Simulation summary

Compound & Symmetry & Case & Method & Remark & Result \\
\hline
Hf$_{2}$Zr$_{2}$TiN$_{5}$ & I4mm & - & mBEEF & - & electronic density of states near the Fermi level (within about 0.4 eV) 0.357 states/eV per atom \\
ScAgGa & P31m & neutral point defect $\mathrm{Sc_{Ga}}$, 27 atoms/cell & DFT (r2SCAN) & - & average nearest-neighbor outward relaxation at the defect site 0.171 angstrom; maximum atomic displacement in the host lattice 0.447 angstrom \\
zinc metasilicate & Pnc2 & - & DFT (r2SCAN) & - & hole effective mass (harmonic mean over directions) 1.762 m0 \\
hafnium digermanide (0001) surface & P6$_{2}$22 & 16.3 Å thick film & DFT (r2SCAN) & - & avg. NN distance r$_{NN}$ 2.741 angstrom; distance between the top and bottom atomic planes of the slab 14.04 angstrom; shortest nearest-neighbor distance 2.720 angstrom \\
LaFe$_{3}$Ge$_{2}$ & P6$_{3}$/mmc & neutral point defect $\mathrm{O_{i}}$, relative to the pure elements, supercell of 36 atoms & DFT-PBEsol & doubtful: the cell isn't fully relaxed & energy of formation -2.8 eV \\
Fe$_{2}$Pt$_{4}$Pd$_{3}$ & C2/m & - & SevenNet-0 (machine-learned potential) & - & G$_{Hill}$ 49.93 GPa; VRH Young's modulus 137.4 GPa; Poisson's ratio (Hill) 0.376; longitudinal sound velocity v$_{l}$ (polycrystalline) 4.067 km s⁻¹; v$_{t}$ (polycrystal) 1.814 km s⁻¹; elastic Debye temperature θ$_{D}$ 248.6 K \\
ZrIr2Si & Cmcm & (001) surface, 13.8 Å film & vdW-DF & doubtful: it includes the strain energy of another functional's geometry & surface energy γ 2.8 J/m^2 \\
palladium ditelluride & P$\bar{3}$m1 & point defect $\mathrm{Al_{Pd}}$, 1/9 substitution & PBEsol+DMFT & - & highest long-lived on-site d-electron moment in the paramagnetic (PM) phase 0.029 Bohr magnetons; largest instantaneous d-shell moment m$_{inst}$ 0.815 Bohr magnetons \\
Ge$_{5}$Si$_{3}$C$_{2}$ (100) surface & Imm2 & 7.2 Å thick film & DFT-PBEsol & - & surface energy γ 1.0 J/m^2 \\
MoSn$_{2}$O$_{6}$ (001) surface & P4$_{2}$/mnm & 4.9 Å thick film & hybrid DFT (HSE06) & - & net magnetization 0.2 μB per atom \\
DyNiIn2 & Cmcm & (001) surface, 3.7 Å film & DFT-PBEsol & - & net magnetization 1.2 μB per atom \\
Zr$_{2}$TaC$_{2}$N & P3m1 & - & DFT-PBEsol & - & bulk modulus B 273 GPa \\
Mg$_{2}$Ga$_{2}$Al$_{3}$ (100) surface & C2/m & 4.7 Å thick film & DFT-PBEsol & - & theoretical VBM–CBM gap 0.0 eV \\
Pt$_{3}$Cu$_{4}$ (11$\bar{2}$0) surface & R3m & 6.7 Å thick film & DFT-PBEsol & - & theoretical VBM–CBM gap 0.0 eV \\
SrAu2SnS4 & I222 & (010) surface, 15.2 Å film & DFT-PBEsol & - & valence band maximum below the vacuum level 5.3 eV \\
LaPt$_{4}$Ga$_{6}$ & P$\bar{6}$m2 & - & DFT (LDA) & doubtful: it includes the strain energy of another functional's geometry & formation energy per atom -0.8 eV atom⁻¹ \\
CoAgCu4 & P4mm & (110) surface, 7.3 Å film & hybrid DFT (HSE06) & doubtful: it includes the strain energy of another functional's geometry & surface energy γ 1.1 J/m^2 \\
PtNiCu$_{6}$ & C2/m & neutral point defect $\mathrm{Ni_{Pt}}$, relative to the pure elements, supercell of 32 atoms & PET-OMat-S (machine-learned potential) & - & energy of formation 0.6 eV \\
LiLa2AuO2Se2 & P-4m2 & - & hybrid DFT (HSE06) & - & theoretical maximum gap around the Fermi energy 2.275 eV; theoretical HOMO-LUMO gap 2.275 eV \\
Nb2AsP & Cm & - & DFT (r2SCAN) & - & a-axis lattice constant 12.09 angstrom; b-axis lattice constant 3.392 angstrom; unit-cell edge length c 6.805 angstrom; volumetric mass density 7.236 g/cm³; avg. NN distance r$_{NN}$ 2.565 angstrom; interaxial angle β in the conventional cell 106.4 degrees \\
LaInZnTeSe$_{2}$ & Pm & - & Hartree-Fock & - & cell volume per atom 40 Å^3/atom \\
CdGa$_{13}$N$_{4}$P$_{10}$ & C2 & - & hybrid DFT (HSE06) & - & theoretical maximum gap around the Fermi energy 0.737 eV; theoretical HOMO-LUMO gap 0.000 eV \\
Rh$_{5}$Pt$_{3}$ (110) surface & P4/mmm & 3.8 Å thick film & optB88-vdW & - & electronic density of states near the Fermi level (within about 0.2 eV) 1.964 states/eV per atom \\
YPdGe2 & C2/m & Au substituting for Pd, 1 in 8 & DFT-PBEsol & - & electronic density of states near the Fermi level (within about 0.4 eV) 0.341 states/eV per atom \\